Relaxed structures from a DFT study of the Al vacancy at the perfect basal screw dislocation in AlN (P63mc)

They can include metastable forms and reference structures, such as a clean host or a free molecule. Learned potentials proposed many of the starting structures, and made any amorphous part.

The defect in the dipole's cell (Al287N288, net moment 1 μB), relaxed in r2SCAN:
575
Lattice="16.2484 -14.9327 1.5532 16.1962 14.9327 -1.5536 0 0 12.4276" pbc="T T T"
N 22.731 7.174 -0.703
Al 10.139 7.737 -0.57
Al 20.935 7.766 -0.518
N 20.938 9.665 -0.477
N 20.936 4.721 -0.439
Al 11.946 5.273 -0.384
N 11.936 7.168 -0.426
N 17.327 7.182 -0.387
Al 15.532 7.765 -0.365
N 15.533 9.661 -0.354
Al 11.946 10.227 -0.416
Al 17.328 10.252 -0.361
N 15.537 4.692 -0.296
Al 17.329 5.287 -0.325
N 17.323 12.149 -0.285
N 11.928 2.192 -0.173
N 17.319 2.207 -0.168
Al 15.53 2.794 -0.159
Al 15.532 12.736 -0.246
Al 25.586 0.33 -0.019
N 15.551 -0.292 0.1
N 20.881 -0.332 0.069
Al 11.959 0.29 0.144
Al 17.333 0.309 0.057
N 3.771 2.199 0.191
Al 29.052 2.796 0.187
N 11.962 -2.794 0.343
Al 15.556 -2.19 0.251
N 10.2 -0.305 0.338
Al 20.939 -2.243 0.396
N 23.926 -0.431 0.398
N 25.449 2.204 0.357
Al 10.176 -2.19 0.486
Al 7.44 2.789 0.528
N 10.162 -5.266 0.605
N 7.437 4.686 0.6
Al 25.448 5.271 0.57
Al 22.731 -4.764 0.702
N 22.69 -2.897 0.772
Al 23.645 7.77 0.825
Al 6.535 -4.673 0.903
N 6.521 -2.773 0.946
Al 23.681 2.768 0.877
N 23.656 4.659 0.875
N 26.401 -5.304 0.983
Al 9.227 5.259 0.969
N 9.221 7.158 0.971
Al 20.029 5.294 1.125
N 20.026 7.185 1.055
Al 12.84 7.752 1.138
N 12.845 9.644 1.142
Al 20.027 10.251 1.096
N 28.211 -2.815 1.249
Al 4.73 -2.202 1.164
Al 26.435 -2.22 1.167
N 9.177 2.188 1.234
N 12.848 4.684 1.195
N 18.24 4.697 1.232
Al 14.64 5.278 1.245
N 14.635 7.173 1.191
Al 18.23 7.769 1.157
N 18.23 9.665 1.182
Al 14.638 10.242 1.208
Al 6.479 0.324 1.302
N 20.025 2.195 1.261
N 14.645 12.137 1.297
Al 18.225 12.736 1.278
N 4.717 -0.303 1.375
N 26.543 -0.331 1.409
N 14.628 2.198 1.414
Al 12.84 2.79 1.366
Al 18.228 2.798 1.353
N 31.777 -0.297 1.455
Al 1.12 0.299 1.47
Al 28.264 0.3 1.486
N 18.25 -0.294 1.635
Al 14.651 0.298 1.634
Al 20.026 0.303 1.613
N 14.644 -12.738 1.68
Al 18.237 -12.138 1.706
N 12.873 -0.299 1.714
N 28.173 2.198 1.744
N 18.25 -10.241 1.848
N 14.658 -2.785 1.824
Al 18.242 -2.195 1.827
Al 4.68 2.805 1.789
N 12.864 -10.244 1.907
Al 14.659 -9.651 1.852
Al 20.041 -9.649 1.943
N 14.654 -7.756 1.914
Al 18.246 -7.166 1.939
N 18.245 -5.273 1.925
Al 14.658 -4.68 1.909
Al 12.867 -2.195 1.869
Al 9.221 0.272 1.886
N 6.435 2.176 1.947
Al 26.391 2.8 1.911
N 20.039 -7.759 2.038
Al 12.86 -7.164 1.976
N 12.864 -5.272 1.986
Al 20.038 -4.692 2.013
N 20.024 -2.794 1.952
N 23.885 -0.523 2.005
N 9.241 -7.762 2.146
N 9.237 -2.773 2.085
N 26.374 4.685 2.088
Al 6.502 5.265 2.147
Al 9.249 -4.672 2.172
Al 23.674 -7.196 2.277
N 23.689 -5.295 2.276
Al 23.708 -2.386 2.299
N 7.455 -5.261 2.432
Al 22.738 5.271 2.445
N 22.734 7.171 2.398
Al 25.499 -4.744 2.534
Al 7.454 -2.187 2.488
N 22.707 2.109 2.535
Al 10.138 7.739 2.547
N 10.155 4.679 2.567
Al 20.938 7.769 2.589
N 20.94 9.666 2.63
N 25.506 -2.858 2.655
N 3.819 -2.785 2.719
N 7.502 -0.294 2.706
N 20.948 4.688 2.668
Al 11.945 5.272 2.725
N 11.935 7.166 2.685
N 17.328 7.179 2.717
Al 15.534 7.763 2.744
Al 11.942 10.224 2.693
Al 17.329 10.251 2.748
Al 29.107 -2.209 2.831
Al 10.151 2.792 2.778
Al 20.934 2.789 2.779
N 15.54 4.69 2.81
Al 17.333 5.283 2.781
N 15.534 9.658 2.759
N 17.326 12.147 2.826
Al 25.547 0.241 2.932
N 11.927 2.192 2.933
N 17.327 2.2 2.933
Al 15.534 2.792 2.947
Al 15.535 12.734 2.869
N 2.023 -0.297 2.999
N 29.141 -0.311 3.011
Al 3.806 0.308 2.98
Al 30.905 0.297 3.045
N 17.341 -12.737 3.236
Al 15.554 -12.14 3.248
N 15.562 -0.292 3.202
N 20.966 -0.318 3.21
Al 17.348 0.303 3.166
Al 11.959 0.291 3.251
Al 22.719 0.293 3.25
N 3.772 2.199 3.299
Al 29.079 2.8 3.305
N 15.56 -10.244 3.391
Al 17.352 -9.648 3.409
N 17.347 -2.782 3.392
Al 15.557 -2.191 3.361
N 10.199 -0.304 3.445
N 25.433 2.152 3.439
N 20.953 -10.231 3.496
Al 11.968 -9.646 3.489
N 11.954 -7.752 3.537
N 17.349 -7.754 3.485
Al 15.556 -7.163 3.468
N 15.557 -5.27 3.465
Al 11.961 -4.684 3.546
Al 17.35 -4.677 3.469
N 11.963 -2.793 3.451
Al 20.956 -2.219 3.498
Al 20.951 -7.175 3.608
N 20.956 -5.278 3.586
Al 10.177 -2.189 3.594
Al 7.441 2.789 3.638
Al 10.158 -7.162 3.682
N 10.163 -5.265 3.708
N 7.437 4.684 3.709
Al 25.452 5.286 3.676
N 22.749 -7.767 3.802
Al 22.75 -4.718 3.807
N 22.735 -2.822 3.813
Al 23.646 7.778 3.929
Al 6.535 -4.667 4.011
Al 23.673 2.777 4.004
N 23.668 4.673 3.971
N 26.397 -5.302 4.105
N 6.52 -2.77 4.053
Al 9.224 5.264 4.078
N 9.214 7.162 4.08
Al 26.42 -2.227 4.249
Al 20.028 5.286 4.227
N 20.025 7.181 4.153
Al 12.837 7.758 4.247
Al 20.026 10.253 4.204
Al 4.73 -2.2 4.273
N 9.177 2.187 4.342
N 12.846 4.687 4.303
N 18.235 4.696 4.336
N 14.631 7.175 4.298
Al 18.23 7.767 4.262
N 12.838 9.651 4.255
N 18.23 9.664 4.29
Al 14.631 10.246 4.316
N 28.202 -2.816 4.352
N 26.475 -0.341 4.444
Al 6.478 0.324 4.411
N 20.014 2.199 4.375
Al 14.638 5.279 4.351
N 14.629 12.143 4.405
Al 18.225 12.737 4.388
N 4.717 -0.303 4.484
N 14.627 2.198 4.517
Al 12.839 2.791 4.473
Al 18.227 2.796 4.462
N 31.79 -0.299 4.581
Al 1.127 0.301 4.586
Al 28.218 0.291 4.569
N 18.264 -0.291 4.736
Al 14.654 0.298 4.737
Al 20.049 0.31 4.732
N 14.667 -12.736 4.793
Al 18.241 -12.136 4.814
N 12.874 -0.298 4.818
N 28.165 2.193 4.839
N 14.66 -2.785 4.931
Al 18.257 -2.19 4.935
Al 4.681 2.807 4.897
N 12.876 -10.24 5.016
N 18.254 -10.238 4.956
Al 14.667 -9.647 4.961
N 14.658 -7.753 5.022
Al 18.252 -7.161 5.047
N 18.256 -5.267 5.032
Al 14.66 -4.679 5.017
Al 12.869 -2.194 4.976
N 23.747 -0.297 5.01
Al 9.221 0.272 4.994
Al 26.386 2.803 4.991
Al 20.045 -9.641 5.051
N 20.046 -7.749 5.146
Al 12.864 -7.162 5.083
N 12.866 -5.27 5.093
Al 20.05 -4.675 5.124
N 20.046 -2.78 5.056
N 6.434 2.175 5.055
N 9.238 -2.77 5.191
N 26.384 4.693 5.18
N 9.244 -7.75 5.251
Al 9.25 -4.669 5.276
Al 23.678 -2.186 5.347
Al 6.504 5.273 5.255
Al 23.67 -7.176 5.387
N 23.678 -5.275 5.38
N 7.457 -5.256 5.535
Al 22.733 5.296 5.537
N 22.728 7.192 5.494
Al 25.469 -4.691 5.631
Al 7.454 -2.188 5.596
N 22.682 2.209 5.629
Al 10.127 7.763 5.649
N 25.457 -2.791 5.739
N 10.153 4.682 5.674
Al 20.933 7.77 5.692
N 20.937 9.668 5.735
N 3.818 -2.784 5.826
N 7.502 -0.295 5.814
N 20.938 4.716 5.776
Al 11.94 5.28 5.832
N 11.924 7.178 5.792
N 17.324 7.182 5.822
Al 11.924 10.242 5.797
Al 29.086 -2.203 5.936
Al 25.442 0.291 5.941
Al 10.15 2.795 5.885
Al 20.918 2.817 5.894
N 15.534 4.692 5.916
Al 17.327 5.284 5.885
Al 15.531 7.767 5.85
N 15.53 9.663 5.866
Al 17.325 10.253 5.854
N 17.316 12.15 5.933
N 11.926 2.192 6.04
N 17.314 2.203 6.034
Al 15.522 12.738 5.975
N 2.024 -0.297 6.113
N 29.098 -0.305 6.111
Al 3.806 0.309 6.09
Al 30.878 0.297 6.15
Al 15.529 2.793 6.052
N 17.347 -12.735 6.347
N 15.559 -0.292 6.303
N 20.963 -0.285 6.327
Al 17.348 0.305 6.265
Al 15.561 -12.138 6.363
Al 11.959 0.29 6.357
Al 22.699 0.404 6.416
N 3.773 2.199 6.407
Al 29.064 2.799 6.407
N 15.564 -10.242 6.502
Al 17.355 -9.645 6.517
N 17.355 -2.782 6.496
Al 15.565 -2.189 6.467
N 25.418 2.2 6.512
N 20.955 -10.227 6.604
Al 11.974 -9.641 6.592
N 17.353 -7.752 6.591
N 11.958 -7.747 6.643
Al 15.559 -7.162 6.576
N 15.562 -5.268 6.572
Al 17.357 -4.674 6.577
N 11.964 -2.791 6.557
Al 20.96 -2.175 6.618
N 10.2 -0.305 6.552
Al 20.96 -7.158 6.716
N 20.972 -5.262 6.693
Al 11.963 -4.681 6.652
Al 10.177 -2.191 6.701
Al 7.441 2.789 6.744
Al 10.164 -7.15 6.786
N 10.166 -5.256 6.813
N 7.437 4.683 6.814
Al 25.467 5.314 6.769
N 22.752 -7.759 6.911
Al 22.758 -4.648 6.904
N 22.751 -2.741 6.909
Al 23.665 2.886 7.05
N 23.692 4.767 7.045
Al 23.643 7.756 7.042
Al 6.535 -4.674 7.12
N 26.374 -5.269 7.203
N 6.521 -2.774 7.16
Al 9.22 5.273 7.18
N 9.206 7.176 7.182
Al 26.373 -2.191 7.338
Al 20.016 5.296 7.334
N 20.019 7.192 7.26
Al 20.025 10.248 7.311
Al 4.731 -2.202 7.38
N 9.177 2.186 7.449
N 12.843 4.689 7.408
N 18.222 4.701 7.441
N 14.626 7.18 7.403
Al 12.832 7.768 7.351
Al 18.227 7.771 7.368
N 12.829 9.664 7.356
N 18.227 9.667 7.395
Al 14.624 10.252 7.42
N 28.164 -2.795 7.455
N 26.388 -0.301 7.509
Al 6.48 0.323 7.518
N 19.982 2.201 7.469
Al 14.635 5.282 7.456
N 14.609 12.152 7.51
Al 18.224 12.737 7.492
N 4.719 -0.304 7.591
N 14.624 2.198 7.623
Al 12.837 2.793 7.578
Al 18.215 2.797 7.564
N 31.766 -0.296 7.688
Al 1.112 0.299 7.692
Al 28.16 0.301 7.659
N 18.237 -0.29 7.831
Al 14.652 0.298 7.84
N 14.654 -12.736 7.898
Al 18.242 -12.134 7.925
N 12.873 -0.298 7.924
Al 20.05 0.306 7.86
N 28.139 2.199 7.941
N 14.66 -2.785 8.035
Al 18.27 -2.182 8.042
Al 4.681 2.806 8.002
N 12.872 -10.24 8.124
N 18.256 -10.236 8.064
Al 14.664 -9.649 8.069
N 14.657 -7.754 8.128
N 18.261 -5.269 8.14
Al 14.66 -4.679 8.122
Al 12.87 -2.193 8.082
N 23.797 -0.193 8.063
Al 9.222 0.271 8.101
Al 26.36 2.817 8.075
Al 20.048 -9.635 8.157
Al 12.864 -7.162 8.191
Al 18.254 -7.16 8.154
N 12.866 -5.27 8.2
Al 20.058 -4.669 8.228
N 20.056 -2.794 8.16
N 6.435 2.175 8.162
N 20.051 -7.74 8.253
N 9.237 -2.775 8.299
N 26.371 4.699 8.288
N 9.257 -7.728 8.352
Al 9.248 -4.677 8.386
Al 6.503 5.272 8.355
Al 23.662 -7.148 8.492
N 23.663 -5.234 8.491
Al 23.632 -2.082 8.499
N 7.455 -5.267 8.646
N 22.694 2.44 8.567
Al 22.725 5.227 8.649
N 22.727 7.16 8.612
Al 25.455 -4.655 8.735
Al 7.454 -2.19 8.703
Al 10.129 7.763 8.746
N 25.426 -2.747 8.849
N 10.152 4.683 8.776
Al 20.937 7.757 8.801
N 20.938 9.661 8.842
N 3.817 -2.786 8.933
N 7.503 -0.296 8.921
Al 20.933 2.799 8.948
N 20.906 4.726 8.884
Al 11.94 5.28 8.936
N 11.924 7.178 8.895
N 17.324 7.185 8.93
Al 11.921 10.253 8.902
Al 29.059 -2.195 9.036
Al 25.381 0.364 9.039
Al 10.15 2.795 8.989
N 15.532 4.693 9.022
Al 17.325 5.288 8.991
Al 15.53 7.769 8.955
N 15.529 9.665 8.967
Al 17.325 10.253 8.959
N 17.316 12.151 9.036
N 11.926 2.192 9.147
N 17.308 2.203 9.145
Al 15.524 12.738 9.074
N 2.022 -0.297 9.214
N 29.038 -0.296 9.213
Al 3.804 0.308 9.194
Al 15.525 2.794 9.158
Al 30.844 0.294 9.255
N 15.548 -0.293 9.411
N 20.842 -0.322 9.413
Al 17.334 0.301 9.361
N 17.338 -12.735 9.453
Al 15.549 -12.143 9.47
Al 11.959 0.29 9.464
N 3.771 2.199 9.513
Al 29.043 2.789 9.513
N 15.559 -10.246 9.609
Al 17.351 -9.648 9.623
N 17.352 -2.782 9.598
Al 15.561 -2.189 9.57
N 25.407 2.207 9.629
N 20.956 -10.23 9.708
Al 11.966 -9.644 9.702
N 17.349 -7.755 9.695
Al 15.556 -7.163 9.683
N 15.559 -5.269 9.678
Al 17.354 -4.674 9.677
N 11.964 -2.792 9.663
Al 20.952 -2.117 9.73
N 10.2 -0.306 9.659
N 11.957 -7.75 9.752
Al 20.965 -7.15 9.822
N 20.986 -5.245 9.806
Al 11.962 -4.682 9.76
Al 10.177 -2.192 9.808
Al 7.441 2.79 9.849
Al 10.162 -7.154 9.898
N 10.165 -5.259 9.926
N 7.437 4.686 9.919
Al 25.44 5.286 9.886
N 22.751 -7.762 10.009
Al 22.769 -4.609 10.031
N 22.797 -2.64 10.121
Al 23.625 2.776 10.075
Al 23.639 7.759 10.14
Al 6.534 -4.676 10.225
N 23.666 4.69 10.204
N 26.377 -5.269 10.294
N 6.52 -2.775 10.267
Al 9.224 5.268 10.285
N 9.214 7.169 10.285
Al 20.014 5.298 10.432
N 20.02 7.193 10.376
Al 20.026 10.247 10.415
Al 4.731 -2.202 10.485
Al 26.34 -2.19 10.457
N 12.846 4.686 10.513
N 14.63 7.178 10.51
Al 12.836 7.763 10.453
Al 18.227 7.771 10.476
N 12.836 9.659 10.452
N 18.228 9.667 10.501
Al 14.631 10.249 10.525
N 28.145 -2.775 10.566
Al 6.479 0.324 10.623
N 9.177 2.187 10.554
N 19.988 2.223 10.578
N 18.222 4.706 10.552
Al 14.638 5.281 10.564
N 14.626 12.146 10.612
Al 18.224 12.736 10.596
N 4.718 -0.304 10.696
N 26.242 -0.284 10.681
N 14.626 2.198 10.734
Al 12.839 2.791 10.685
Al 18.208 2.808 10.666
N 31.767 -0.297 10.777
Al 1.113 0.298 10.791
Al 19.976 0.32 10.846
Al 28.113 0.289 10.779
N 14.636 -12.74 11.004
Al 18.238 -12.137 11.029
N 12.873 -0.298 11.033
N 18.203 -0.288 10.957
Al 14.652 0.297 10.95
N 14.659 -2.785 11.142
Al 18.252 -2.186 11.143
N 28.12 2.186 11.054
Al 4.68 2.807 11.108
N 12.863 -10.248 11.233
N 18.253 -10.239 11.17
Al 14.657 -9.652 11.175
N 14.654 -7.757 11.235
N 18.25 -5.274 11.242
Al 14.659 -4.679 11.228
Al 12.868 -2.194 11.189
Al 9.221 0.271 11.206
Al 26.344 2.809 11.196
Al 20.044 -9.642 11.257
N 20.044 -7.751 11.347
Al 12.861 -7.163 11.298
Al 18.248 -7.165 11.257
N 12.865 -5.271 11.307
Al 20.042 -4.684 11.329
N 20.035 -2.801 11.272
N 6.434 2.177 11.268
N 9.236 -2.774 11.406
N 26.366 4.69 11.4
N 9.245 -7.749 11.462
Al 9.246 -4.676 11.493
Al 6.502 5.268 11.463
Al 23.667 -7.176 11.585
N 23.678 -5.269 11.587
N 7.454 -5.267 11.752
Al 23.715 -2.266 11.822
Al 7.454 -2.189 11.809
N 22.684 2.207 11.786
Al 22.739 5.273 11.761
Al 25.482 -4.716 11.854
N 10.154 4.681 11.884
N 3.818 -2.787 12.038
N 25.49 -2.823 11.998
N 7.502 -0.295 12.027
Al 29.082 -2.199 12.141
Al 10.151 2.793 12.096
Al 20.881 2.848 12.063
N 2.022 -0.297 12.316
N 29.078 -0.299 12.294
Al 3.805 0.308 12.299
Al 30.868 0.295 12.346
Al 22.458 0.475 12.27
N 17.335 -12.737 12.557
Al 15.547 -12.142 12.57
N 15.557 -10.246 12.713
Al 17.35 -9.65 12.729
N 17.345 -2.783 12.708
N 20.953 -10.227 12.814
Al 11.959 -9.646 12.807
N 17.348 -7.756 12.803
Al 15.555 -7.165 12.789
N 15.556 -5.271 12.785
Al 17.35 -4.678 12.784
N 11.952 -7.751 12.858
Al 20.942 -7.187 12.926
N 20.939 -5.3 12.908
Al 11.959 -4.685 12.866
Al 10.154 -7.164 13.004
N 22.749 -7.761 13.116
